adsorbate-free W(110), reaction Ta(NMe2)5 → Ta(NMe2)4* + NMe2* (dissociative adsorption), 1.13 nm² cell | RPBE//r²SCAN+rVV10 (remark: not checked against measurements; other bonds change too) | energy of reaction, from isolated reactants to product: 0.48 eV
reaction CH2C(C)CH* → CH2CC* + CH* on Al-terminated RuAl(100) precovered with 1.9 tmm per nm², 1.07 nm² cell, tmm: trimethylenemethane | rev-vdW-DF2 (remark: not checked against measurements) | energy of reaction with all species adsorbed separately: 0.32 eV
Mo(PF₃)₄(ads) → Mo(PF₃)₃(ads) + PF₃(ads) on Mo/Si-terminated t-MoSi₂(110) | r²SCAN+rVV10//rev-vdW-DF2 (remark: this method puts whole depositions too far uphill; a ligand is bound by another atom than usual) | energy of reaction with all species adsorbed separately: -1.09 eV
cyclo[CH(SiI)CHCHCHCH](ads) → cyclo[CH(Si)CHCHCHCH](ads) + I(ads) over Si-terminated Mo₅Si₃ (110) | RPBE//rev-vdW-DF2 (remark: not checked against measurements; a bond is so stretched that an adsorbate may be little more than its pieces) | energy of reaction with all species adsorbed separately: -0.83 eV
dissociation of Zn(acac)* into Zn* and acac* on Pt(111), acac: acetylacetonate | r²SCAN+rVV10//rev-vdW-DF2 (remark: this method puts whole depositions too far uphill) | energy of reaction with all species adsorbed separately: 0.86 eV
*Mo(CH₂CHCHCH₂)₃ + *O → *Mo(CH₂CHCHCH₂)₂(CH₂CHCCH₂) + *OH on Mo(110) | rev-vdW-DF2 (remark: this method puts whole depositions too far uphill) | energy of reaction with all species adsorbed separately: 0.94 eV
the reaction O2* → 2 O* on Rh(211) precovered with 1.7 hfac per nm², 1.78 nm² cell, hfac: hexafluoroacetylacetonate | optB88-vdW//rev-vdW-DF2 (remark: not checked against measurements; the layer has a lower arrangement that the search missed; the search may have missed a lower arrangement of the layer) | energy of reaction with all species adsorbed separately: -2.60 eV
the reaction HCN* → CN* + H* on Al/Ir-terminated IrAl(110) precovered with 15.6 Al per nm², 1.02 nm² cell | r²SCAN+rVV10//rev-vdW-DF2 (remark: not checked against measurements; the surface itself rearranges) | energy of reaction with all species adsorbed separately: 1.15 eV
elementary step (CH₃)₂NNH₂* + * → CH₃N(CH₂)NH₂* + H* on Co(0001) | RPBE//rev-vdW-DF2 (remark: not checked against measurements) | energy of reaction with all species adsorbed separately: 0.13 eV
hydroxylated anatase TiO2(001), with 4.7 terminal OH per nm², reaction O-H* + O-Ti(C5H5)(NMe2)2* → (O)2Ti(C5H5)(NMe2)* + HNMe2 (later ligand exchange; following O-H* + TiCp(NMe2)3 → O-Ti(C5H5)(NMe2)2* + HNMe2; the grafted Ti is bonded to one O of the surface), 1.28 nm² cell | r²SCAN+rVV10 (remark: not checked against measurements) | reaction energy with products at infinite separation: 0.11 eV | reaction energy to separated products at the most favourable site found: 0.01 eV | reaction energy with products still adsorbed: 0.09 eV | E_des of the gaseous product: 0.02 eV
reaction Al(dmap)Cl2* → Al(dmap)Cl* + Cl* on Al/Cu-terminated θ-CuAl2(101), dmap: 1-dimethylamino-2-propoxide | r²SCAN+rVV10//rev-vdW-DF2 (remark: this method puts whole depositions too far uphill) | energy of reaction with all species adsorbed separately: -0.23 eV
(2×1)-reconstructed Si₀.₅Ge₀.₅(100) surface with each dimer atom terminated by one chlorine atom, etch step (*Si)SiCl3 → *SiCl + SiCl2(g) (SiCl2 leaving; once the site has reacted with 2 HCl), at the Si that starts bonded to Cl at 2.04, Cl at 2.04, Cl at 2.04 and Si at 2.38 Å, whose 2.04 Å bond breaks, whose 2.38 Å bond breaks, 1.22 nm² cell | HSE06-D3(BJ)//r²SCAN+rVV10 (remark: not checked against measurements; includes the strain of a crowded layer; may include the relief of strain in an etched pit; one random arrangement of the alloy) | ΔE_rxn to the adsorbed (pre-desorption) products: 1.24 eV
reaction SiH₃N(C(CH₃)(NCH(CH₃)₂))(CH(CH₃)₂)* → iPr-amd* + SiH₃* on Ni/Si-terminated NiSi(010) (axes b < a < c), iPr-amd: N,N'-diisopropylacetamidinate | RPBE//rev-vdW-DF2 (remark: not checked against measurements; a lower, chelated state may have been missed; a pose with a barely broken bond is lower; may include a sideways shift of the top layer, which this method favours) | energy of reaction with all species adsorbed separately: -0.66 eV
reaction N2H4* → 2 NH2* on Ru(10-15) precovered with 1.2 dmpd per nm², 1.69 nm² cell, dmpd: 2,4-dimethylpentadienyl | rev-vdW-DF2 (remark: not checked against measurements) | energy of reaction with all species adsorbed separately: -2.43 eV
amorphous silicon oxycarbide with 9% C and no H (modelled as Si42C10O64), reaction Si-O + CH3OH → Si-OCH3 + H-O of one molecule with one Si-O bond, at one 1.68 Å bond picked for a low product, with the attacked Si bonded to 3 O and 1 C, and the leaving O to 2 Si at an angle of 125° to the bond | r²SCAN+rVV10 (remark: this method missed its lab check on reaction energies; the glass is a bond-switching model) | net reaction energy E_rxn (reference: molecule in vacuum and empty glass matrix, negative values favorable): -1.79 eV
Ta(110) bearing 3.3 terrace F per nm², etch step *TaOF + *F → TaOF2(g) (the Ta is an adatom, and takes F from the terrace), 1.23 nm² cell | r²SCAN+rVV10 (remark: not checked against measurements; the open-shell product is less sure) | ΔE_rxn (to separated products): 5.26 eV | desorption energy of the gaseous product relative to its most stable adsorbed state found: 4.92 eV